DFT results

Within DFT-PBEsol, trigonal Pb3Au2Zn2P4 (P-3m1, No. 164) (sheared by +3.6% between the [11-20] and [0001] axes) is found to have a reflectance R at λ = 589 nm of 56.11 %, an optical constant n at 589 nm of 4.359, a k (589 nm) of 3.318, an optical constant n at 193 nm of 1.030 and a k (193 nm) of 2.084.
Within WC, hexagonal CrS (P63/mmc, No. 194) ((0001)-plane biaxial strain: +2.4%, cell clamped out of plane) is found to have a net magnetic moment μ of 0.00 μB per atom.
Within hybrid DFT (HSE06), orthorhombic MnNi3Se2S2 (Cmm2, No. 35) is found to have an electronic density of states near the Fermi level (within about 0.2 eV) of 0.306 states/eV per atom.
Ta4Al2CN (P312) was studied in DFT (r2SCAN), where its calculated density equals 11.91 g/cm³, its mean nearest-neighbour distance equals 2.345 Å, its lattice parameter a equals 5.233 Å and its unit cell dimension c equals 14.18 Å.
Within WC, tetragonal IrNiSi (P4/nmm, No. 129) is found to have an electronic density of states near the Fermi level (within about 0.2 eV) of 0.787 states/eV per atom.
Ag12Bi3Sn (P4/mmm) was studied in TM, where its volume per atom equals 19.3 Å3/atom.
Within SG4, tetragonal AuTaF6 (P42/mcm, No. 132) (remark: doubtful) is found to have a hole effective mass mh* harmonically averaged over directions of 2.319 m₀.
cubic CrRh3 (Pm-3m, No. 221) (+1.2% uniaxial strain parallel to [111]) was studied in LAK, where its net magnetic moment μ equals 0.44 μB per atom.